compound & symmetry & system & functional & remark & result \\
\hline
In₄GaN₄Sb & R3m & - & rev-vdW-DF2 & - & average volume per atom 17.8 Å³/atom \\
Cu₃AsSe₄ & Pm & - & r2SCAN meta-GGA & - & density of states N(E) averaged over approximately E_F ± 0.2 eV 0.600 states/eV per atom \\
ScBiSe₃ & P2₁/m & - & r2SCAN meta-GGA & - & average volume per atom 28.3 Å³/atom \\
La₄Au₃Cu & Pmm2 & cell parameters taken from La₄Ir₃Cu & r2SCAN meta-GGA & - & density of states N(E) averaged over approximately E_F ± 0.2 eV 0.774 states/eV per atom \\
Cs₂FeBrF₆ & I4/mmm & moments aligned ferromagnetically & WC & - & net magnetic moment μ 0.50 μB/atom \\
Sr2FeNbO6 & I4/m & - & r²SCAN+rVV10 & not the ground state; doubtful: it includes the strain energy of another functional's geometry & enthalpy of formation -2.89 eV/atom \\
SrRh₄P₃ & P4/mmm & - & BLYP & - & enthalpy of formation -0.82 eV/atom \\
Ga₄PBi₃ & P4̄3m & - & HSE06 hybrid DFT & - & density of states N(E) averaged over approximately E_F ± 0.2 eV 0.018 states/eV per atom \\